With HSE06+SOC, we obtain for BaAl2Ge2 (Pnma) an equilibrium electron-hole pair density of the undoped crystal at 300 K of 3.8e+19 cm⁻³, an equilibrium electron-hole pair density of the undoped crystal at 600 K of 6.4e+19 cm⁻³ and an equilibrium electron-hole pair density of the undoped crystal at 900 K of 1e+20 cm⁻³.

With r2SCAN+SOC, we obtain for the thulium antimonide TmSb (Fm-3m) (remark: The undoped crystal's own electrons and holes change the coefficient by 10 μV/K or more up to 10²¹ per cm³ at 300 K, up to 10²¹ at 600 K and up to 10²¹ at 900 K, and the second set's often at heavier doping and lower temperature too. Those values, of which some even have their sign reversed, hang on the overlap, and on giving electrons and holes the same relaxation time. r2SCAN can close a real gap. In the DFT code and without spin-orbit coupling, HSE06 gives these bands no gap) an equilibrium electron-hole pair density of the undoped crystal at 300 K of 5.1e+20 cm⁻³, an equilibrium electron-hole pair density of the undoped crystal at 600 K of 5.2e+20 cm⁻³ and an equilibrium electron-hole pair density of the undoped crystal at 900 K of 5.5e+20 cm⁻³.

With HSE06+SOC, we obtain for orthorhombic Ru2Si3 an equilibrium electron-hole pair density of the undoped crystal at 600 K of 1.3e+15 cm⁻³ and an equilibrium electron-hole pair density of the undoped crystal at 900 K of 8.5e+16 cm⁻³.

Calculations on the lanthanum selenide LaSe2 (P4/nmm) with r2SCAN+SOC (remark: The undoped crystal's own electrons and holes change the coefficient by 10 μV/K or more up to 10²⁰ per cm³ at 300 K, up to 10²¹ at 600 K and up to 10²¹ at 900 K, and the second set's often at heavier doping and lower temperature too. Those values hang on the overlap, and on giving electrons and holes the same relaxation time. r2SCAN can close a real gap) yield an equilibrium electron-hole pair density of the undoped crystal at 300 K of 3.3e+21 cm⁻³, an equilibrium electron-hole pair density of the undoped crystal at 600 K of 3.3e+21 cm⁻³ and an equilibrium electron-hole pair density of the undoped crystal at 900 K of 3.4e+21 cm⁻³.

Calculations on Bi5CuS8 (C2) with HSE06+SOC yield an equilibrium electron-hole pair density of the undoped crystal at 300 K of 2.2e+16 cm⁻³, an equilibrium electron-hole pair density of the undoped crystal at 600 K of 1.7e+18 cm⁻³ and an equilibrium electron-hole pair density of the undoped crystal at 900 K of 9.7e+18 cm⁻³.

Calculations on RuGa2 (Fddd) with r2SCAN+SOC (remark: The undoped crystal's own electrons and holes change the coefficient by 10 μV/K or more up to 10¹⁹ per cm³ at 600 K and up to 10¹⁹ at 900 K, and the second set's often at heavier doping and lower temperature too. Those values hang on the gap, and on giving electrons and holes the same relaxation time. HSE06 gives these bands a gap of 0.59 eV) yield an equilibrium electron-hole pair density of the undoped crystal at 300 K of 1.2e+17 cm⁻³, an equilibrium electron-hole pair density of the undoped crystal at 600 K of 4.2e+18 cm⁻³ and an equilibrium electron-hole pair density of the undoped crystal at 900 K of 1.8e+19 cm⁻³.

With HSE06+SOC, we obtain for CsCl-type ScIr an equilibrium electron-hole pair density of the undoped crystal at 300 K of 2.9e+20 cm⁻³, an equilibrium electron-hole pair density of the undoped crystal at 600 K of 3.4e+20 cm⁻³ and an equilibrium electron-hole pair density of the undoped crystal at 900 K of 4.3e+20 cm⁻³.

Calculations on CuAlZrS4 (Imma) with HSE06+SOC yield an equilibrium electron-hole pair density of the undoped crystal at 600 K of 9.1e+15 cm⁻³ and an equilibrium electron-hole pair density of the undoped crystal at 900 K of 3.3e+17 cm⁻³.

With r2SCAN+SOC, we obtain for the molybdenum phosphide MoP2 (Cmc21) (remark: The undoped crystal's own electrons and holes change the coefficient by 10 μV/K or more up to 10²¹ per cm³ at 300 K, up to 10²¹ at 600 K and up to 10²¹ at 900 K, and the second set's often at heavier doping and lower temperature too. Those values, of which some even have their sign reversed, hang on the overlap, and on giving electrons and holes the same relaxation time. r2SCAN can close a real gap. HSE06 gives these bands no gap) an equilibrium electron-hole pair density of the undoped crystal at 300 K of 1.2e+21 cm⁻³, an equilibrium electron-hole pair density of the undoped crystal at 600 K of 1.2e+21 cm⁻³ and an equilibrium electron-hole pair density of the undoped crystal at 900 K of 1.3e+21 cm⁻³.

With r2SCAN+SOC, we obtain for HgCdTe2 (P3m1) (remark: The undoped crystal's own electrons and holes change the coefficient by 10 μV/K or more up to 10¹⁹ per cm³ at 300 K, up to 10¹⁹ at 600 K and up to 10²⁰ at 900 K, and the second set's often at heavier doping and lower temperature too. Those values, of which some even have their sign reversed, hang on the gap, and on giving electrons and holes the same relaxation time. r2SCAN usually makes a gap too narrow. HSE06 gives these bands a gap of 0.34 eV) an equilibrium electron-hole pair density of the undoped crystal at 300 K of 3.1e+17 cm⁻³, an equilibrium electron-hole pair density of the undoped crystal at 600 K of 1.8e+18 cm⁻³ and an equilibrium electron-hole pair density of the undoped crystal at 900 K of 5e+18 cm⁻³.

Calculations on Cs2AgSbCl6 double perovskite with r2SCAN+SOC yield an equilibrium electron-hole pair density of the undoped crystal at 900 K of 7.8e+15 cm⁻³.

With HSE06+SOC, we obtain for the palladium platinum selenide PdPt3Se8 (R-3m) an equilibrium electron-hole pair density of the undoped crystal at 300 K of 6.7e+18 cm⁻³, an equilibrium electron-hole pair density of the undoped crystal at 600 K of 3e+19 cm⁻³ and an equilibrium electron-hole pair density of the undoped crystal at 900 K of 6.7e+19 cm⁻³.

With r2SCAN+SOC, we obtain for Cu2CdO4 (I41/a) (remark: The undoped crystal's own electrons and holes change the coefficient by 10 μV/K or more up to 10¹⁹ per cm³ at 600 K and up to 10²⁰ at 900 K, and the second set's often at heavier doping and lower temperature too. Those values, of which some even have their sign reversed, hang on the gap, and on giving electrons and holes the same relaxation time. r2SCAN usually makes a gap too narrow. HSE06 gives these bands a gap of 1.76 eV) an equilibrium electron-hole pair density of the undoped crystal at 300 K of 1.5e+15 cm⁻³, an equilibrium electron-hole pair density of the undoped crystal at 600 K of 1.5e+18 cm⁻³ and an equilibrium electron-hole pair density of the undoped crystal at 900 K of 2e+19 cm⁻³.

Calculations on the potassium molybdenum selenide KMo3Se3 (P63/m) with r2SCAN+SOC (remark: The undoped crystal's own electrons and holes change the coefficient by 10 μV/K or more up to 10²⁰ per cm³ at 300 K, up to 10²⁰ at 600 K and up to 10²⁰ at 900 K, and the second set's often at heavier doping and lower temperature too. Those values, of which some even have their sign reversed, hang on the overlap, and on giving electrons and holes the same relaxation time. r2SCAN can close a real gap. HSE06 gives these bands no gap) yield an equilibrium electron-hole pair density of the undoped crystal at 300 K of 4e+19 cm⁻³, an equilibrium electron-hole pair density of the undoped crystal at 600 K of 6.7e+19 cm⁻³ and an equilibrium electron-hole pair density of the undoped crystal at 900 K of 1.1e+20 cm⁻³.

Calculations on Ti3O3N2 (Cmcm) with r2SCAN+SOC yield an equilibrium electron-hole pair density of the undoped crystal at 900 K of 1.6e+15 cm⁻³.

Calculations on Sr3Te2S (P-3m1) with r2SCAN+SOC yield an equilibrium electron-hole pair density of the undoped crystal at 900 K of 9.4e+14 cm⁻³.

Calculations on the strontium platinum germanide SrPtGe3 (I4mm) with HSE06+SOC yield an equilibrium electron-hole pair density of the undoped crystal at 300 K of 3.2e+21 cm⁻³, an equilibrium electron-hole pair density of the undoped crystal at 600 K of 3.3e+21 cm⁻³ and an equilibrium electron-hole pair density of the undoped crystal at 900 K of 3.3e+21 cm⁻³.

Calculations on the dysprosium indium carbide Dy3InC (Pm-3m) with r2SCAN+SOC (remark: The undoped crystal's own electrons and holes change the coefficient by 10 μV/K or more up to 10²⁰ per cm³ at 300 K, up to 10²⁰ at 600 K and up to 10²¹ at 900 K, and the second set's often at heavier doping and lower temperature too. Those values, of which some even have their sign reversed, hang on the overlap, and on giving electrons and holes the same relaxation time. r2SCAN can close a real gap. In the DFT code and without spin-orbit coupling, HSE06 gives these bands no gap) yield an equilibrium electron-hole pair density of the undoped crystal at 300 K of 7e+19 cm⁻³, an equilibrium electron-hole pair density of the undoped crystal at 600 K of 1.4e+20 cm⁻³ and an equilibrium electron-hole pair density of the undoped crystal at 900 K of 2.6e+20 cm⁻³.

With r2SCAN+SOC, we obtain for SnSiP3 (Pnma) (remark: The undoped crystal's own electrons and holes change the coefficient by 10 μV/K or more up to 10²¹ per cm³ at 300 K, up to 10²¹ at 600 K and up to 10²¹ at 900 K, and the second set's often at heavier doping and lower temperature too. Those values, of which some even have their sign reversed, hang on the overlap, and on giving electrons and holes the same relaxation time. r2SCAN can close a real gap. HSE06 gives these bands no gap) an equilibrium electron-hole pair density of the undoped crystal at 300 K of 1.9e+21 cm⁻³, an equilibrium electron-hole pair density of the undoped crystal at 600 K of 1.9e+21 cm⁻³ and an equilibrium electron-hole pair density of the undoped crystal at 900 K of 1.9e+21 cm⁻³.

Calculations on ZrTe3 (P21/m) with r2SCAN+SOC (remark: The undoped crystal's own electrons and holes change the coefficient by 10 μV/K or more up to 10²¹ per cm³ at 300 K, up to 10²¹ at 600 K and up to 10²¹ at 900 K, and the second set's often at heavier doping and lower temperature too. Those values, of which some even have their sign reversed, hang on the overlap, and on giving electrons and holes the same relaxation time. r2SCAN can close a real gap. HSE06 gives these bands no gap) yield an equilibrium electron-hole pair density of the undoped crystal at 300 K of 1.1e+21 cm⁻³, an equilibrium electron-hole pair density of the undoped crystal at 600 K of 1.2e+21 cm⁻³ and an equilibrium electron-hole pair density of the undoped crystal at 900 K of 1.2e+21 cm⁻³.

With HSE06+SOC, we obtain for the silver scandium titanium sulfide Ag2Sc2TiS6 (P-31m) an equilibrium electron-hole pair density of the undoped crystal at 600 K of 6.4e+14 cm⁻³ and an equilibrium electron-hole pair density of the undoped crystal at 900 K of 8.4e+16 cm⁻³.

Calculations on Nb3TeI7 (P3m1) with r2SCAN+SOC (remark: The undoped crystal's own electrons and holes change the coefficient by 10 μV/K or more up to 10¹⁹ per cm³ at 600 K and up to 10²⁰ at 900 K, and the second set's often at heavier doping and lower temperature too. Those values, of which some even have their sign reversed, hang on the gap, and on giving electrons and holes the same relaxation time. r2SCAN usually makes a gap too narrow. HSE06 gives these bands a gap of 1.08 eV) yield an equilibrium electron-hole pair density of the undoped crystal at 300 K of 9.8e+14 cm⁻³, an equilibrium electron-hole pair density of the undoped crystal at 600 K of 1.2e+18 cm⁻³ and an equilibrium electron-hole pair density of the undoped crystal at 900 K of 1.7e+19 cm⁻³.

With HSE06+SOC, we obtain for the lanthanum aluminum germanide LaAlGe (I41md) an equilibrium electron-hole pair density of the undoped crystal at 300 K of 7.1e+19 cm⁻³, an equilibrium electron-hole pair density of the undoped crystal at 600 K of 1.4e+20 cm⁻³ and an equilibrium electron-hole pair density of the undoped crystal at 900 K of 2.6e+20 cm⁻³.

With r2SCAN+SOC, we obtain for SrYAuTe3 (P21/m) (remark: The undoped crystal's own electrons and holes change the coefficient by 10 μV/K or more up to 10¹⁸ per cm³ at 600 K and up to 10¹⁹ at 900 K, and the second set's often at heavier doping and lower temperature too. Those values hang on the gap, and on giving electrons and holes the same relaxation time. r2SCAN usually makes a gap too narrow. HSE06 gives these bands a gap of 0.79 eV) an equilibrium electron-hole pair density of the undoped crystal at 300 K of 6.1e+14 cm⁻³, an equilibrium electron-hole pair density of the undoped crystal at 600 K of 2.3e+17 cm⁻³ and an equilibrium electron-hole pair density of the undoped crystal at 900 K of 2.3e+18 cm⁻³.